First-principles data

Compound	System	Method	Remark	Energy barrier for polarization reversal [meV per formula unit]
polar orthorhombic ZrO2 (space group 29) with cation-site Ca at 3.12% and compensating O vacancies on 1.56% of the O sublattice	(001) film under -3% biaxial strain, one quasirandom Zr31CaO63 supercell, lowest of the unconstrained polarization-reversal paths found, 32 f.u. reversed	DFT (PBEsol)	not checked against measurements; the path passes a structure below both polar states	19.4